Within OFR2, Co₂Sc₂Mg₃ (C2/m, No. 12) is found to have an average DOS within approximately ±0.2 eV of the Fermi level of 0.655 states/eV per atom. Within DFT (PBEsol), WNb₂TaC₄ (R3̄m, No. 166) (ordering with R3̄m symmetry, 40% of pairs unlike) is found to have a volume of 10.8 Å³/atom.